{"formula": "Y8Te", "sg": "P-62m", "xc": "HSE", "N(E) within ~0.4 eV of EF [states/eV per atom]": 0.849}
{"formula": "Al3ZnAu4Sr2", "sg": "C222", "xc": "r²SCAN", "N(E) within ~0.4 eV of EF [states/eV per atom]": 0.466}
{"formula": "SnAlV6", "sg": "Pm-3", "case": "neutral Va(Sn), 32 atoms/cell", "xc": "GGA-PBEsol", "remark": "doubtful: the average over energy may be far from the value at the Fermi level itself, and can even change the other way", "N(E) within ~0.4 eV of EF [states/eV per atom]": 1.513}
{"formula": "Ir4Cr5", "sg": "I4/mmm", "xc": "vdW-DF", "N(E) within ~0.4 eV of EF [states/eV per atom]": 1.269}